DFT results

| formula | space group | method | DOS near E_F (about ±0.4 eV) [states/eV per atom] |
|---|---|---|---|
| tetragonal Rh2CuAl3 | P4/mmm, #123 | HSEsol | 0.180 |
| trigonal ordered Sn0.25Si1.25Ge0.5C | P3m1, #156 | HSEsol | 0.111 |